DFT results

crystal; space group; case; functional; remark; result
HfO2(100) thin-film capacitor (tetragonal P42/nmc polymorph) with Ti-terminated TiN(111) electrodes at zero bias (short circuit); -; 8 cation planes thick, clamped to the polar phase's lattice, pseudocubic indices, fourfold axis in the plane along the polar phase's long axis, rock-salt TiN strained to fit the film, abrupt single-domain model; spin-polarized r2SCAN+rVV10 on geometries relaxed without spin; not checked against measurements; E − E_polar for the same capacitor stack 50 meV per formula unit
amorphous In-Ga oxide (In:Ga = 3:1); -; "O atom (bonded to 4 In; 3.53 Å from the defect) at interstitial H (charge -1; as a hydroxyl; nearest metals Ga at 2.5 Å, Ga at 2.5 Å, In at 2.5 Å, In at 2.6 Å and In at 2.7 Å)"; r2SCAN; "such values missed their lab check; a learned potential made the glass; metals trap two of the electrons, and in HSE06 such forms are almost never as stable as charge +1"; "C_Q(¹⁷O) 3.17 MHz; η_Q 0.66"
gaseous Fe(CO)2(NCMe); -; name: (acetonitrile)dicarbonyliron; ωB97M-V//ωB97X-D3(BJ); "not checked against measurements; a ground state's spin is unsure; spin-contaminated"; AEA 0.67 eV
gaseous SiF(NMe2)3; -; name: tris(dimethylamino)fluorosilane; ωB97M-V//ωB97X-D3(BJ); -; E(cation//cation) − E(cation//neutral) -0.77 eV
MgIn; P4/mmm; (100) top surface, current along [010], single crystal with fully diffuse surfaces; r2SCAN + a Boltzmann size-effect model; "not checked against measurements; its bulk resistivity comes from a calculation that missed its lab check"; "electrical resistivity as a 5 nm thin film at 295 K 9.24 uOhm cm; electrical resistivity as a 10 nm thin film at 295 K 7.13 uOhm cm; electrical resistivity as a 20 nm thin film at 295 K 6.04 uOhm cm"
Br atom elimination from AsH2Br upon gas-phase electron capture to leave the AsH2⁻ anion; -; -; CCSD(T)//ωB97X-D3(BJ); not checked against measurements; thermochemical reaction threshold ΔE(0 K) 1.31 eV
wurtzite Zn0.67Mg0.33O doped with 8.33% Sr on the cation sites; -; fully relaxed, single Zn28Mg16Sr4O48 SQS; HSE06; not checked against measurements; "clamped static relative permittivity perpendicular to the c axis 7.38; static dielectric constant along c at fixed strain 8.64"
ScNi4As2; P4_2/mnm; structure optimized with r2SCAN; r2SCAN with spin–orbit coupling; -; "Sharvin conductance per unit area through the (001) plane 0.583 ×10¹⁵ S/m²; Sharvin conductance per unit area through the (100) plane 0.320 ×10¹⁵ S/m²; Sharvin conductance per unit area through the (110) plane 0.333 ×10¹⁵ S/m²; Sharvin conductance per unit area through the (101) plane 0.540 ×10¹⁵ S/m²; Sharvin conductance per unit area through the (111) plane 0.513 ×10¹⁵ S/m²"